Simulation summary

We ran GGA-PBEsol on GaAlO3 in Cm and found that its CBM effective mass is 0.32 m0.
We ran LDA on orthorhombic CaCl₂ in Pnnm and found that its CBM effective mass is 0.84 m0.
We ran GGA-PBE on PdBrCl in P2/c ((2,2) superlattice) and found that its CBM effective mass is 0.71 m0.
We ran PBE+D3 on AlGaAsP in Pmm2 ((2,2) superlattice) (remark: doubtful) and found that its CBM effective mass is 0.21 m0.
When BaSrZr₂O₆ in P4/mmm is calculated with GGA-PBE, the CBM effective mass is 0.50 m0.
We ran r2SCAN+rVV10 on SnGeSeS in Pm and found that its CBM effective mass is 0.35 m0.
When cubic perovskite SrZrO₃ is calculated with GLLB-SC, the CBM effective mass is 0.59 m0.
We ran rev-vdW-DF2 on Mo₂W₂SeTe₇ in Pm ((1,1) superlattice) (remark: doubtful) and found that its CBM effective mass is 0.54 m0.
When PbSnSTe in R3m is calculated with GGA-PBE (remark: doubtful: the gap is so narrow that the bands may be inverted), the CBM effective mass is 0.13 m0.
When ScAlB₂N₄ in P3m1 ((1,1) superlattice) is calculated with GGA-PBEsol, the CBM effective mass is 1.13 m0.
When SnPbS₂ in P2₁/m ((4,4) superlattice) is calculated with LDA, the CBM effective mass is 0.24 m0.
We ran GGA-PBEsol on CdHg₂Zn₃S₆ in Cm and found that its CBM effective mass is 0.09 m0.
We ran r²SCAN on MgZnHgTe3 in Imm2 and found that its CBM effective mass is 0.10 m0.
We ran rev-vdW-DF2 on Mo4S4Se3Te in Pm (remark: doubtful) and found that its CBM effective mass is 0.71 m0.
When K₂PtSe₂ in Immm is calculated with GGA-PBE, the CBM effective mass is 0.49 m0.
We ran GGA-PBEsol on Sn₄TeSeS₆ in C2 ((2,2) superlattice) and found that its CBM effective mass is 0.25 m0.
When KNaLi₂Cl₂I₂ in R3m ((1,1) superlattice) is calculated with PW91, the CBM effective mass is 0.40 m0.
We ran GGA-PBEsol on HfZrO₄ in I4̄m2 ((1,1) superlattice) and found that its CBM effective mass is 0.64 m0.
When InGaAl₂O₆ in Pm ((2,2) superlattice) is calculated with optB86b-vdW, the CBM effective mass is 0.31 m0.
When Zn₆SSe₅ in Cm is calculated with GGA-PBEsol, the CBM effective mass is 0.11 m0.
When Al2AsP in P3m1 (2 + 2 superlattice) is calculated with GGA-PBE, the CBM effective mass is 0.37 m0.
When Cd₄TeSSe₂ in P3m1 ((1,1) superlattice) is calculated with r²SCAN, the CBM effective mass is 0.10 m0.
We ran GGA-PBEsol on CdZnSeS in P-4m2 (4 + 4 superlattice) and found that its CBM effective mass is 0.10 m0.
When Cd₃HgSe₂Te₂ in P3m1 is calculated with r²SCAN (remark: doubtful: the gap is so narrow that the bands may be inverted), the CBM effective mass is 0.05 m0.